DFT results

- monoclinic SnZn2Sb2 (C2/m, No. 12): r2SCAN+rVV10 signed distance to the hull of all other phases (positive above) 25 meV per atom, DOS(E_F) 0.01 per eV per atom
- monoclinic CrFeNi2O5 (C2/m, No. 12): r2SCAN+U signed distance to the hull of all other phases (positive above) 60 meV per atom
- orthorhombic PtZrGe (Pnma, No. 62): r2SCAN+D4 (remark: with spin-orbit coupling) signed distance to the hull of all other phases (positive above) 52 meV per atom
- monoclinic MgB12H9 (Cm, No. 8): r²SCAN signed distance to the hull of all other phases (positive above) 28 meV per atom
- orthorhombic TiMgLaN3 (Cmcm, No. 63): r²SCAN signed distance to the hull of all other phases (positive above) 126 meV per atom
- Nd2Pd3Sb4 (P21/m): r2SCAN+rVV10 signed distance to the hull of all other phases (positive above) 30 meV per atom, DOS(E_F) 0.44 per eV per atom
- ScZr3Fe3RuSn4 (Pm): r²SCAN signed distance to the hull of all other phases (positive above) 122 meV per atom, DOS(E_F) 0.40 per eV per atom
- rhombohedral VAl2FeO6 (R3, No. 146): r2SCAN+U signed distance to the hull of all other phases (positive above) 38 meV per atom
- orthorhombic Mn2Ca2LiP3 (Cmcm, No. 63): r²SCAN signed distance to the hull of all other phases (positive above) 68 meV per atom
- Ba2Sr2BeO5 (C2/m): r²SCAN signed distance to the hull of all other phases (positive above) 88 meV per atom, cohesive energy 5.39 eV per atom
- monoclinic Ga2ZnO2 (P21/c, No. 14): r²SCAN signed distance to the hull of all other phases (positive above) 34 meV per atom
- Ni2FeAlV2O8 (C2/m): r2SCAN+U signed distance to the hull of all other phases (positive above) 75 meV per atom